First-principles data

According to r²SCAN, CuAuTlP$_2$ [Cmcm, No. 63] has a bulk modulus K of 80 GPa.

According to r²SCAN, RhBe$_4$Ga [F$\bar{4}$3m, No. 216] has a bulk modulus K of 171 GPa.

At the r²SCAN level, the Y$_4$PtS$_2$(011) surface [Cmcm, No. 63] shows an E$_{surf}$ of 0.9 J m⁻².

According to r2SCAN+U, Fe$_2$O$_3$ [Imma, No. 74] has a bulk modulus K of 170 GPa. Experimentally, Fe2O3 (hematite, R-3c) has a bulk modulus of 228 GPa (diamond-anvil XRD).

According to r²SCAN, Th$_5$N$_6$H$_2$ [R$\bar{3}$m, No. 166] has a ρ$_{calc}$ of 9.88 g cm⁻³, an energy above the lowest-energy combination of other phases of 18 meV/atom and a cohesive energy per atom of 6.50 eV atom⁻¹.

According to r²SCAN, Zr$_6$Pd$_{16}$Al$_7$ [Fm$\bar{3}$m, No. 225] has an atomic volume of 16 Å³ per atom.

At the GGA-PBEsol level, SrYSc4Ga2Si2S2 [Pmmn] shows a shear modulus of 58 GPa and a Young's modulus E of 141 GPa.

According to r2SCAN+rVV10, the MoIn$_{26}$P$_{26}$Cl(11$\bar{2}$0) surface [R3m, No. 160] has an E$_{surf}$ of 0.8 J m⁻².